Calculated properties

We ran r2SCAN on CaYAuGa (space group P4mm) and found that its NN Y–Au separation is 3.03 angstrom, its NN Y–Ga separation is 3.08 angstrom and its NN Ca–Au separation is 3.20 angstrom.
We ran r2SCAN on La<sub>2</sub>IrAgGe<sub>4</sub> (space group Amm2) and found that its NN Ir–Ge separation is 2.42 angstrom, its NN Ag–Ge separation is 2.49 angstrom, its NN La–Ge separation is 3.25 angstrom and its NN La–Ag separation is 3.31 angstrom.